When the La5Ga2(100) surface (Ibam) (7.9 Å film) is calculated with r2SCAN meta-GGA, the specific surface energy is 0.95 J/m2.
When the Ag2GeS2Te(010) surface (Imm2) (11.9 Å film) is calculated with r2SCAN+D3(BJ), the specific surface energy is 0.41 J/m2.
We ran HSE06 hybrid DFT on In substituting for Zn (site 3 of 3) in Zn7Al (P-6m2) (1 in 21) (remark: doubtful: it includes the strain energy of another functional's geometry) and found that its substitution energy E_sub is 0.60 eV.
When PdAu12Ag3 (P4/mmm) is calculated with DFT-LDA, the electronic density of states near the Fermi level (within about 0.4 eV) is 0.309 states/eV per atom.